| Formula | Symmetry | System | Functional | V/N [Å³ per atom] |
|---|---|---|---|---|
| Ba3Bi2Ni2O12Sr | P-4m2 | - | CHGNet 0.3.0 (machine-learned potential) | 14.5 |
| Cu2LiP2Yb | P-3m1 | - | hybrid DFT (HSE06) | 15.2 |
| F6K2Sn | P-31m | - | DFT (r2SCAN) | 17.7 |
| Al4Ni2PtW | R3m | +1.5% [11-20] uniaxial strain | hybrid DFT (HSE06) | 13.3 |